Q: What does DFT-r2SCAN give for La2Ni4AgP3 (space group P-4m2)?
A: The absorption of a small sphere in water (400 to 700 nm) is 16 μm²/μm³ and the absorption of a small sphere in water (700 to 1350 nm) is 6.8 μm²/μm³.

Q: What does DFT-r2SCAN give for Au6Pd2Ti (space group C2/m)?
A: The absorption of a small sphere in water (400 to 700 nm) is 13 μm²/μm³ and the absorption of a small sphere in water (700 to 1350 nm) is 3.4 μm²/μm³.

Q: What does DFT-r2SCAN give for RhScZnZr (space group F-43m)?
A: The absorption of a small sphere in water (400 to 700 nm) is 17 μm²/μm³ and the absorption of a small sphere in water (700 to 1350 nm) is 6.6 μm²/μm³.

Q: What does DFT-r2SCAN give for B2CCo2Y2 (space group C2/m)?
A: The absorption of a small sphere in water (400 to 700 nm) is 15 μm²/μm³ and the absorption of a small sphere in water (700 to 1350 nm) is 5.9 μm²/μm³.

Q: What does DFT-r2SCAN give for AuBPd3 (space group Pm-3m)?
A: The absorption of a small sphere in water (400 to 700 nm) is 21 μm²/μm³ and the absorption of a small sphere in water (700 to 1350 nm) is 3.9 μm²/μm³.

Task: estimate the DFT-r2SCAN result for Ge3Ta2Ti3 (space group P6_3/mcm).
Answer: absorption of a small sphere in water (400 to 700 nm) 16 μm²/μm³ and absorption of a small sphere in water (700 to 1350 nm) 4.3 μm²/μm³

Q: What does DFT-r2SCAN give for Al5Au2La (space group Immm)?
A: The absorption of a small sphere in water (400 to 700 nm) is 9.5 μm²/μm³ and the absorption of a small sphere in water (700 to 1350 nm) is 4.1 μm²/μm³.

Task: estimate the DFT-r2SCAN result for YRhP (space group I41md).
Answer: absorption of a small sphere in water (400 to 700 nm) 23 μm²/μm³ and absorption of a small sphere in water (700 to 1350 nm) 6.3 μm²/μm³

Q: What does DFT-r2SCAN give for Ca2Zn (space group I4/mmm)?
A: The absorption of a small sphere in water (400 to 700 nm) is 55 μm²/μm³ and the absorption of a small sphere in water (700 to 1350 nm) is 5.6 μm²/μm³.

Task: estimate the r2SCAN+rVV10 result for IrPtS4 (space group C2/m).
Answer: absorption of a small sphere in water (400 to 700 nm) 12 μm²/μm³ and absorption of a small sphere in water (700 to 1350 nm) 7.8 μm²/μm³

Task: estimate the r2SCAN+rVV10 result for CoSiSr (space group P4/nmm).
Answer: absorption of a small sphere in water (400 to 700 nm) 25 μm²/μm³ and absorption of a small sphere in water (700 to 1350 nm) 9.2 μm²/μm³

Task: estimate the DFT-r2SCAN result for Au2Fe3 (space group I4/mmm).
Answer: absorption of a small sphere in water (400 to 700 nm) 18 μm²/μm³ and absorption of a small sphere in water (700 to 1350 nm) 4.4 μm²/μm³

Q: What does DFT-r2SCAN give for AlGe3Ti2 (space group Amm2)?
A: The absorption of a small sphere in water (400 to 700 nm) is 9.6 μm²/μm³ and the absorption of a small sphere in water (700 to 1350 nm) is 4.4 μm²/μm³.

Q: What does DFT-r2SCAN give for Au4Y3Zn4 (space group Immm)?
A: The absorption of a small sphere in water (400 to 700 nm) is 30 μm²/μm³ and the absorption of a small sphere in water (700 to 1350 nm) is 4.3 μm²/μm³.

Q: What does DFT-r2SCAN give for Ga2Ta3 (space group P4/mbm)?
A: The absorption of a small sphere in water (400 to 700 nm) is 13 μm²/μm³ and the absorption of a small sphere in water (700 to 1350 nm) is 5.4 μm²/μm³.

Task: estimate the DFT-r2SCAN result for AuPd4Sb (space group C2/m).
Answer: absorption of a small sphere in water (400 to 700 nm) 20 μm²/μm³ and absorption of a small sphere in water (700 to 1350 nm) 4.3 μm²/μm³

Q: What does DFT-r2SCAN give for C3Ta4Zn (space group P6_3/mmc)?
A: The absorption of a small sphere in water (400 to 700 nm) is 11 μm²/μm³ and the absorption of a small sphere in water (700 to 1350 nm) is 3.1 μm²/μm³.

Q: What does DFT-r2SCAN give for TbNi4Au (space group F-43m)?
A: The absorption of a small sphere in water (400 to 700 nm) is 19 μm²/μm³ and the absorption of a small sphere in water (700 to 1350 nm) is 3.6 μm²/μm³.

Task: estimate the DFT-r2SCAN result for AsCu (space group P6_3/mmc).
Answer: absorption of a small sphere in water (400 to 700 nm) 13 μm²/μm³ and absorption of a small sphere in water (700 to 1350 nm) 1.9 μm²/μm³

Task: estimate the DFT-r2SCAN result for Co4VZr (space group F-43m).
Answer: absorption of a small sphere in water (400 to 700 nm) 12 μm²/μm³ and absorption of a small sphere in water (700 to 1350 nm) 3.6 μm²/μm³

Q: What does DFT-r2SCAN give for Sr2Pd3P3 (space group Immm)?
A: The absorption of a small sphere in water (400 to 700 nm) is 18 μm²/μm³ and the absorption of a small sphere in water (700 to 1350 nm) is 9.9 μm²/μm³.

Task: estimate the DFT-r2SCAN result for MgCuAg (space group P4/nmm).
Answer: absorption of a small sphere in water (400 to 700 nm) 25 μm²/μm³ and absorption of a small sphere in water (700 to 1350 nm) 1.0 μm²/μm³

Task: estimate the DFT-r2SCAN result for Ca3Ga4Pt4 (space group I-43m).
Answer: absorption of a small sphere in water (400 to 700 nm) 26 μm²/μm³ and absorption of a small sphere in water (700 to 1350 nm) 5.6 μm²/μm³

Task: estimate the DFT-r2SCAN result for B2IrNb2 (space group Immm).
Answer: absorption of a small sphere in water (400 to 700 nm) 13 μm²/μm³ and absorption of a small sphere in water (700 to 1350 nm) 4.2 μm²/μm³

Task: estimate the r2SCAN+rVV10 result for AsCuSe2 (space group Cm).
Answer: absorption of a small sphere in water (400 to 700 nm) 8.9 μm²/μm³ and absorption of a small sphere in water (700 to 1350 nm) 2.3 μm²/μm³

Q: What does DFT-r2SCAN give for La2RhPd3Al4 (space group P-4m2)?
A: The absorption of a small sphere in water (400 to 700 nm) is 26 μm²/μm³ and the absorption of a small sphere in water (700 to 1350 nm) is 5.5 μm²/μm³.

Q: What does DFT-r2SCAN give for CoScSi2 (space group Cmcm)?
A: The absorption of a small sphere in water (400 to 700 nm) is 11 μm²/μm³ and the absorption of a small sphere in water (700 to 1350 nm) is 3.8 μm²/μm³.

Q: What does DFT-r2SCAN give for Mg5In2 (space group Cmcm)?
A: The absorption of a small sphere in water (400 to 700 nm) is 6.2 μm²/μm³ and the absorption of a small sphere in water (700 to 1350 nm) is 2.0 μm²/μm³.

Task: estimate the DFT-r2SCAN result for Ag2AlAu5 (space group Pbam).
Answer: absorption of a small sphere in water (400 to 700 nm) 27 μm²/μm³ and absorption of a small sphere in water (700 to 1350 nm) 1.9 μm²/μm³

Q: What does DFT-r2SCAN give for FeGa2Ta6 (space group P-62m)?
A: The absorption of a small sphere in water (400 to 700 nm) is 12 μm²/μm³ and the absorption of a small sphere in water (700 to 1350 nm) is 4.2 μm²/μm³.

Task: estimate the DFT-r2SCAN result for Ir8W (space group I4/mmm).
Answer: absorption of a small sphere in water (400 to 700 nm) 6.8 μm²/μm³ and absorption of a small sphere in water (700 to 1350 nm) 2.6 μm²/μm³

Q: What does DFT-r2SCAN give for Ta2VW (space group Fm-3m)?
A: The absorption of a small sphere in water (400 to 700 nm) is 13 μm²/μm³ and the absorption of a small sphere in water (700 to 1350 nm) is 4.6 μm²/μm³.